Simulation summary

crystal	space group	case	functional	remark	result
RbInO2	R-3m	-	PBEsol	-	formation energy per atom -1.58 eV atom⁻¹
KNa2MgH5	Immm	-	r2SCAN	-	calculated direct gap Eg,dir 3.982 eV
Sc2Rh4ZnGa	P4/mmm, tetragonal	-	MACE-MPA-0 (machine-learned potential)	-	volume per atom 15.2 Å^3/atom
RbAcS2	P63/mmc, hexagonal	-	optB86b-vdW	without LO-TO splitting	highest optical phonon frequency at Γ 250 cm⁻¹
CsTlInNbTe4	I222	-	AM05	doubtful	hole effective mass (harmonic mean over directions) 0.506 mₑ
Ti4S3Se3Te2	P3m1, trigonal	-	v2-sregTM	-	DOS near EF (about ±0.4 eV) 0.471 states/eV per atom
BeCdO2	I-42d	+2% uniaxial strain along [100]	HSE06	-	calculated energy band gap 2.89 eV
Mg3Cd3S4Te2	P3m1, trigonal	-	PBEsol	-	calculated direct gap Eg,dir 0.413 eV